Crystal; Symmetry; System; Theory; Remark; Phonon thermal conductivity κph in the best heat-conducting direction at room temperature (Boltzmann transport, PBEsol functional) [W/(m K)]; Average κL at room temperature without isotope scattering (PBEsol, phonon BTE) [W/(m K)]; PBEsol lattice thermal conductivity κa at room temperature from the Peierls–Boltzmann equation [W/(m K)]; κL along b at room temperature (BTE, PBEsol) [W/(m K)]; c-axis lattice thermal conductivity at room temperature (BTE, PBEsol) [W/(m K)]
Ti6PtZn; Pm-3; temperature: 300; GGA-PBEsol; "without scattering by electrons; metallic, and in good metals electrons carry most of the heat; the lattice part leaves out scattering by electrons, so may be too high"; 10.70; 11.39; 10.70; 10.70; 10.70
V2GaN; P63/mmc; temperature: 300; GGA-PBEsol; "without scattering by electrons; metallic, and in good metals electrons carry most of the heat; the lattice part leaves out scattering by electrons, so may be too high"; 18.80; 16.26; 18.80; 18.80; 10.29